Simulation summary

Ba2Pd6BAs (C2/m), neutral Pd vacancy, 30-atom cell / r²SCAN+SOC / mean density of states in a window of roughly ±0.4 eV centred on EF: 0.463 states/eV per atom
Ti2MoAl (P4/mmm, no. 123), Al_Ti (q = 0) center, 32-atom cell / HSE / mean density of states in a window of roughly ±0.4 eV centred on EF: 0.482 states/eV per atom